Ti2SnN in P63/mmc / GGA-PBEsol / density of states within about 0.2 eV of the Fermi level: 0.729 states/eV per atom / shear modulus (Hill average): 80.79 GPa / Young's modulus (Hill average): 204.7 GPa / elastic constant C11: 230.4 GPa / elastic constant C12: 71.26 GPa / elastic constant C13: 115.3 GPa
InAl5P6 in C222, neutral P interstitial, 24-atom cell / GGA-PBEsol / theoretical widest gap near the Fermi level: 0.304 eV / theoretical gap between filled and empty levels: 0.000 eV
Y2RuAgC in P4/mmm, Ta substituting for Y, 1 in 12 / r²SCAN / lattice constant a: 4.933 Å / lattice constant c: 3.871 Å / mean distance from the doped site to its 2 nearest neighbours: 2.270 Å / change in volume per atom: -2.245 %
WPt8 in I4/mmm, (001) face, 3.9 Å thick film / HSE / theoretical band gap: 0.00 eV
AgCu in P4/mmm, (110) surface, 8.2 Å film / HSE (remark: doubtful) / density of states within about 0.2 eV of the Fermi level: 0.274 states/eV per atom
BaSr3Pd in I4mm, (100) face, 12.1 Å thick film / HSE (remark: doubtful: it includes the strain energy of another functional's geometry) / surface energy: 0.36 J/m²
Sc4SbTeSeS in P2/m / DFT-LDA / formation energy: -1.59 eV per atom
Ca2Pt2In in C2/c, (100) surface, 4.8 Å film / HSE (remark: doubtful: it includes the strain energy of another functional's geometry) / surface energy: 0.96 J/m²